## AB-type thermal ALD of Mo on Mo(321) (A = Mo(CH2CHCH2)Cp(CO)2, B = H$_2$O), doses: 10 Pa for 2 s then 100 Pa for 10 s, with 5 s purges
a mean-field microkinetic model on RPBE//rev-vdW-DF2 (worse than guessing on published processes) results
remark: this model missed its lab check; every site acts as a step edge in the model; the precursor already loosens a ligand as it lands; the model has no sink for the precursor's carbon, so any that stays limits growth; saturation is unsure, as dense layers rebuild the surface; self-limited growth
net Mo GPC at 400 °C: 1.8 atoms/nm²